DFT results

| Compound | System | Theory | Remark | Gibbs energy barrier at 25 °C (largest rise from the reactants or any minimum reached first) [kJ/mol] | Log10 of the Eyring rate per bond in s⁻¹ (25 °C, 1 mol/L of etchant) |
|---|---|---|---|---|---|
| oxidation of the Ge–Ge bond in the germanium cluster model Ge(OH)3–GeH3 by HO2⁻ in aqueous solution | explicit solvation by 3 extra waters, 1 molar etchant, oxidation in more than one elementary step | r2SCAN-D4/SMD//B3LYP-D4 | this method missed its lab check; ωB97M-V's barriers for Ge and SiGe are far above those from measured etch rates | 23.9 | 8.6 |